Calculated properties

Calculations on TlGdSe2 (space group R-3m, #166) with r²SCAN yield a G of 24 GPa and an elastic modulus of 61 GPa. Calculations on V2Al3C (space group P6_3/mmc, #194) with r2SCAN+rVV10 yield a G of 49 GPa and an elastic modulus of 131 GPa. With r²SCAN, we obtain for skippenite (Bi2TeSe2) a G of 14 GPa and an elastic modulus of 34 GPa. With r²SCAN, we obtain for TlAgMgHgS4 (space group I-4, #82) a G of 15 GPa and an elastic modulus of 42 GPa. Calculations on Fe9Ni16Hg4Bi (space group P4/mmm, #123) with r²SCAN yield a G of 38 GPa and an elastic modulus of 102 GPa. With r²SCAN, we obtain for L12 ScIr3 a G of 121 GPa and an elastic modulus of 316 GPa. Calculations on Al4Sb2Te3 (space group Imm2, #44) with r2SCAN+D4 yield a G of 22 GPa and an elastic modulus of 55 GPa. Calculations on MnFe3Al2 (space group Cmmm, #65) with r²SCAN yield a G of 66 GPa and an elastic modulus of 170 GPa. With r2SCAN+rVV10, we obtain for LiGaSiTeSe3 (space group P1, #1) a G of 18 GPa and an elastic modulus of 45 GPa. Calculations on Mn2SnO6 (space group P-31m, #162) with r²SCAN yield a G of 124 GPa and an elastic modulus of 314 GPa. Calculations on antiperovskite Sr3SbN with r2SCAN+rVV10 yield a G of 43 GPa and an elastic modulus of 101 GPa. Calculations on Zr2O3Se (space group P4/nmm) with r2SCAN+rVV10 yield a G of 62 GPa and an elastic modulus of 150 GPa. With r²SCAN, we obtain for Mn2FeB2 (space group P4/mbm, #127) a G of 164 GPa and an elastic modulus of 394 GPa. Calculations on cubic strontium zirconium trioxide (space group Pm-3m, #221) with r²SCAN yield a G of 98 GPa and an elastic modulus of 245 GPa. In experiments on SrZrO3 (perovskite, Pnma), the Young's modulus is 170 GPa. With r²SCAN, we obtain for Mn4AlB4 (space group Immm, #71) a G of 153 GPa and an elastic modulus of 346 GPa. Calculations on Y2Be2SiO7 (space group P21) with r²SCAN yield a G of 93 GPa and an elastic modulus of 236 GPa.